First-principles data

ordered Ga0.5Al0.5P0.5As0.5 in R3m, No. 160 (-0.5% biaxial strain in the (11-20) plane) was studied in GGA-PBEsol (remark: doubtful), where its static permittivity equals 12.5. Within GGA-PBE, zinc-blende CdS in F-43m, No. 216 (+1.5% biaxial strain in the (111) plane, other dimensions held) (remark: doubtful) is found to have a static permittivity of 10.9. Experimentally, unstrained CdS (wurtzite, zincblende) has a static permittivity of 8.9 (300 K). Within r²SCAN, Tl3SbS3 in R3m, No. 160 (+2.25% uniaxial strain along [11-20], other dimensions held) is found to have a static permittivity of 20.1. rock-salt GaN in Fm-3m was studied in GGA-PBE, where its static permittivity equals 78.1. As measured, GaN (hexagonal, P63mc) has a static permittivity of 9 (298 K). Within DFT-LDA, NaCl-type CsH is found to have a static permittivity of 9.2. rutile HfO2 was studied in GGA-PBE, where its static permittivity equals 28.3. Measurements on HfO2 (phase not stated) find a static permittivity of 25 (298 K). ordered In0.25Ga0.25Al0.5N in I-4, No. 82 (-1.2% uniaxial strain along [100]) was studied in r2SCAN+D3(BJ)-ATM, where its static permittivity equals 9.4. ordered TiPtGe0.5Si0.5 in P-4m2, No. 115 was studied in GGA-PBEsol (remark: doubtful), where its static permittivity equals 23.5. Al5InN6 in P31m, No. 157 was studied in r²SCAN, where its static permittivity equals 8.9. Within GGA-PBE, PbSiC2 in P3m1, No. 156 (remark: doubtful) is found to have a static permittivity of 15.4. Mg2TiO4 in Fd-3m, No. 227 (on the lattice of Mg2SiO4) was studied in PBEsol+D3(BJ), where its static permittivity equals 8.2. As measured, unstrained Mg2TiO4 (spinel, Fd-3m) has a static permittivity of 14 (293 K, at 1 MHz). TiSi5N8 in F-43m, No. 216 was studied in GGA-PBEsol, where its static permittivity equals 15.2. Within GGA-PBE, ordered In0.5Al0.5N in P3m1, No. 156 (+2% uniaxial strain along [0001]) (remark: doubtful) is found to have a static permittivity of 11.9. Within GGA-PBE, ordered Cd0.5Zn0.5S in P-4m2, No. 115 (-4.5% biaxial strain in the (001) plane) is found to have a static permittivity of 9.7. Within GGA-PBEsol, Sr2ZrTiO6 in I4/m is found to have a static permittivity of 73.9. Within GGA-PBE, Ca3PbF8 in Pm-3m, No. 221 is found to have a static permittivity of 11.5. YCl3 in P6_3/m, No. 176 was studied in GGA-PBEsol, where its static permittivity equals 9.1. Within PBE+D3(BJ), SnO in Pmn2_1, No. 31 (+1% biaxial strain in the (010) plane) is found to have a static permittivity of 14.6. Experimentally, unstrained SnO (tP4, P4/nmm) has a static permittivity of 9.72. Within GGA-PBE, rock-salt MgS in Fm-3m, No. 225 (+3% biaxial strain in the (001) plane) is found to have a static permittivity of 23.0. When unstrained MgS (rock salt, Fm-3m) is measured, the static permittivity is 11. LiInO2 in I4_1/amd, No. 141 (at 20 GPa) was studied in GGA-PBEsol, where its static permittivity equals 14.1. Within GGA-PBEsol, ordered Sn0.125Si0.875C in P3m1, No. 156 (-3% uniaxial strain along [0001], other dimensions held) is found to have a static permittivity of 10.9. Within RPBE, alpha-LiAlO2 is found to have a static permittivity of 13.5. Within GGA-PBE, La2O3 in P6/mmm, No. 191 is found to have a static permittivity of 22.5. Experiment gives La2O3 (P-3m1) a static permittivity of 30 (approximate value). willemite-II Si3N4 (-1.5% biaxial strain in the (111) plane) was studied in GGA-PBE, where its static permittivity equals 9.4. Measurements on unstrained Si3N4 (amorphous) find a static permittivity of 7.4 (293 K). K3BaSe2Br in P4/mmm was studied in GGA-PBEsol (remark: doubtful), where its static permittivity equals 8.9. NaAlMo2O8 in P2, No. 3 was studied in GGA-PBE, where its static permittivity equals 28.2. Al3P2As in P3m1, No. 156 (-1.2% uniaxial strain along [0001]) was studied in GGA-PBE, where its static permittivity equals 10.7. Sb2S3 in C2/m (-3% biaxial strain in the (001) plane) was studied in PBE+D3(BJ) (remark: doubtful), where its static permittivity equals 38.9. Experiment gives unstrained Sb2S3 (Pnma) a static permittivity of 15 (in the basal plane). Within GGA-PBE, ordered Sc0.5Al0.5N in P3m1, No. 156 (-3% biaxial strain in the (0001) plane) is found to have a static permittivity of 11.3. Within PBE+D3(BJ), Be3CS in P3m1, No. 156 (-1.2% biaxial strain in the (0001) plane) is found to have a static permittivity of 14.8. Mg2Cd2Se3Te in Pmm2 was studied in GGA-PBE (remark: doubtful), where its static permittivity equals 9.5. Ta2S5 in Pmmn, No. 59 was studied in GGA-PBEsol (remark: doubtful), where its static permittivity equals 15.2.